DFT results

| formula | theory | remark | result |
|---|---|---|---|
| amorphous Sn22.1In13.5O64.4 | r2SCAN | a learned potential made the glass | zero-frequency dielectric constant 16.7 |
| amorphous SiON (36.3 at.% Si, 45.9 at.% O and 17.8 at.% N) | r²SCAN+rVV10 | a learned potential made the glass | density (d) 2.543 g/cc; Young's modulus of elasticity 118 GPa; avg. CN of cations 3.98; bond length averaged over all bonds 1.664 Å; ΔE_f -2.32 eV/atom |
| amorphous Ti19Si10.8Nb3O67.2 | r2SCAN | a learned potential made the glass | zero-frequency dielectric constant 14.6 |
| amorphous Hf19.1Nb9.4Y3.9O67.6 | r²SCAN+rVV10 | a learned potential made the glass | density (d) 7.385 g/cc; Young's modulus of elasticity 127 GPa; avg. CN of cations 6.33; bond length averaged over all bonds 2.100 Å; ΔE_f -3.48 eV/atom |
| amorphous Si27.6Al7.7Zr5.3O23.8N35.7 | r²SCAN with HSE06's shift | a learned potential made the glass | theoretical E_g (Tauc) 3.76 eV; refractive index at a wavelength of 633 nm 1.950 |
| amorphous B:H (40 at.% H, ρ = 1.435 g/cm³) | r2SCAN | a learned potential made the glass | zero-frequency dielectric constant 5.61 |
| amorphous germanium-silicon-antimony-sulfur (16 at.% Ge, 10 at.% Si, 44 at.% Sb and 30 at.% S) | r²SCAN with HSE06's shift | a learned potential made the glass | refractive index at a wavelength of 1550 nm 4.142 |
| amorphous C90B5Si5 at 3.424 g/cm³ | r²SCAN with HSE06's shift | a learned potential made the glass; this method failed a lab check: refractive index | refractive index at a wavelength of 633 nm 2.828 |
| amorphous Si54Y25B13Al8 oxynitride with 25% N | r²SCAN+rVV10 | a learned potential made the glass | density (d) 3.350 g/cc; Young's modulus of elasticity 103 GPa; avg. CN of cations 4.49; bond length averaged over all bonds 1.894 Å; ΔE_f -2.65 eV/atom |
| amorphous gallium-selenium (13 at.% Ga and 87 at.% Se) | r²SCAN with HSE06's shift | a learned potential made the glass | refractive index at a wavelength of 1550 nm 2.690 |
| amorphous germanium-arsenic-antimony-sulfur (7 at.% Ge, 19 at.% As, 7 at.% Sb and 67 at.% S) | a learned potential | - | mass per unit volume 2.920 g/cc; atomic number density 35.66 atoms/nm³ |
| amorphous Al21.5B10.2Si7.4O57.8N3 | r2SCAN | a learned potential made the glass | zero-frequency dielectric constant 6.45 |
| amorphous Hf20.4Ti8.2Mg7.1O64.3 | r²SCAN+rVV10 | a learned potential made the glass | density (d) 7.288 g/cc; Young's modulus of elasticity 136 GPa; avg. CN of cations 5.93; bond length averaged over all bonds 2.055 Å; ΔE_f -3.51 eV/atom |
| amorphous Ta69Nb16Zr15 oxide | r²SCAN with HSE06's shift | a learned potential made the glass | theoretical E_g (Tauc) 4.46 eV; refractive index at a wavelength of 633 nm 2.154 |
| amorphous Ta16.3Bi8.5Ti5.9Pb2O67.3 | r²SCAN+rVV10 | a learned potential made the glass | density (d) 7.371 g/cc; Young's modulus of elasticity 70.6 GPa; avg. CN of cations 5.66; bond length averaged over all bonds 2.094 Å; ΔE_f -2.67 eV/atom |
| amorphous Si20.4B13.8Ca2.2O63.6 | r²SCAN with HSE06's shift | a learned potential made the glass | theoretical E_g (Tauc) 7.68 eV; refractive index at a wavelength of 633 nm 1.470 |
| amorphous germanium-selenium (34 at.% Ge and 66 at.% Se) | r²SCAN+rVV10 | a learned potential made the glass | density (d) 4.195 g/cc; Young's modulus of elasticity 16.2 GPa; mean coordination number ⟨r⟩ 2.67; ΔE_f -0.193 eV/atom |
| amorphous C57Si35H8 at 2.580 g/cm³ | r2SCAN | a learned potential made the glass | zero-frequency dielectric constant 11.1 |
| iron-cobalt-aluminum-zirconium glass (45 at.% Fe, 28 at.% Co, 15 at.% Al and 12 at.% Zr) | r2SCAN | a learned potential made the glass | density (d) 7.114 g/cc; mean coordination number ⟨r⟩ 12.5; bond length averaged over all bonds 2.655 Å; ΔE_f -0.0748 eV/atom |
| amorphous B45N40H10C5 at 2.497 g/cm³ | r2SCAN | a learned potential made the glass | zero-frequency dielectric constant 7.51 |
| amorphous Zr17Ti13.2Bi3.7O66 | r²SCAN with HSE06's shift | a learned potential made the glass | theoretical E_g (Tauc) 4.14 eV; refractive index at a wavelength of 633 nm 2.300 |
| amorphous silicon-selenium-sulfur (18 at.% Si, 14.8 at.% Se and 67.2 at.% S) | HSE06 | a learned potential made the glass | theoretical E_gap (excl. tail states) 3.22 eV |
| amorphous Al37Zr25Si24B14 oxide | r²SCAN with HSE06's shift | a learned potential made the glass | theoretical E_g (Tauc) 5.57 eV; refractive index at a wavelength of 633 nm 1.718 |
| amorphous B15.4Mg11.9Si10.3P2O60.5 | r²SCAN+rVV10 | a learned potential made the glass | density (d) 2.457 g/cc; Young's modulus of elasticity 70.2 GPa; avg. CN of cations 3.94; bond length averaged over all bonds 1.702 Å; ΔE_f -2.77 eV/atom |
| amorphous Hf21.3Si10Ti2O66.7 | r2SCAN | a learned potential made the glass | zero-frequency dielectric constant 12.0 |
| amorphous Ni61La18Au11P10 | r2SCAN | a learned potential made the glass | density (d) 8.934 g/cc; mean coordination number ⟨r⟩ 10.9; bond length averaged over all bonds 2.747 Å; ΔE_f -0.383 eV/atom |
| amorphous germanium-antimony-selenium-sulfur (12 at.% Ge, 26 at.% Sb, 13 at.% Se and 49 at.% S) | r²SCAN+rVV10 | a learned potential made the glass | density (d) 3.846 g/cc; Young's modulus of elasticity 18.0 GPa; mean coordination number ⟨r⟩ 2.53; bond length averaged over all bonds 2.424 Å; ΔE_f -0.237 eV/atom |
| amorphous Sn19.6Zn8.6Mg6.7Al4.3O60.9 | r²SCAN with HSE06's shift | a learned potential made the glass | refractive index at a wavelength of 633 nm 1.967 |
| amorphous Ge43Sb26Se31 | r²SCAN with HSE06's shift | a learned potential made the glass | refractive index at a wavelength of 1550 nm 4.718 |
| amorphous La35.8Hf3.5O60.7 | r²SCAN+rVV10 | a learned potential made the glass | density (d) 6.487 g/cc; Young's modulus of elasticity 82.2 GPa; avg. CN of cations 6.35; bond length averaged over all bonds 2.425 Å; ΔE_f -3.67 eV/atom |
| amorphous Si94La6 oxide | r²SCAN with HSE06's shift | a learned potential made the glass | refractive index at a wavelength of 633 nm 1.476 |
| iron-cobalt-tantalum-boron glass (64 at.% Fe, 20 at.% Co, 6 at.% Ta and 10 at.% B) | r2SCAN | a learned potential made the glass | density (d) 8.622 g/cc; mean coordination number ⟨r⟩ 12.5; bond length averaged over all bonds 2.539 Å; ΔE_f 0.0573 eV/atom |